DFT results

Formula; Symmetry; Case; Method; Remark; Result; measured
NaLiTaNbO₆; R3; -; PBEsol; -; Debye temperature from elastic wave velocities 379.0 K; -
InGaPAs; P3m1; -; HSE06; -; "calculated widest DOS gap near the Fermi level E_F 0.691 eV; calculated HOMO-LUMO gap 0.691 eV"; -
Hg₄CdSeTe₄; R3m; -; PET-OMAD-S (machine-learned potential); -; atomic volume 33.4 Å3/atom; -
Co₄Pt₂Ni; C2/m; (100) surface plane, 8.5 Å film; EAM (force field); -; surface energy 2.43 J m⁻²; -
CaGa; Cmcm; (100) surface, 3.9 Å film; vdW-DF-cx; doubtful: it includes the strain energy of another functional's geometry; surface energy 0.94 J m⁻²; -
MgO; Fm-3m; (001) surface, 12.6 Å film; rigid-ion Morse (force field); -; surface energy 1.11 J m⁻²; surface energy 1.2 J/m² ((001) face, extrapolated to 0 K, cleavage or contact angle)
CdHgSTe; R3m; (112̄0) surface plane, 6.6 Å film; PBEsol; -; CBM depth below vacuum 4.38 eV; -
lithium hydride (LiH); Fm3̄m; -; r²SCAN; doubtful; "lattice parameter along the a axis 3.988 angstrom; mean NN distance 1.994 angstrom; shortest interatomic distance 1.994 angstrom"; a = 4.083 Å (rock-salt, single crystal, 298 K, 7LiH isotopic composition, x-ray diffraction)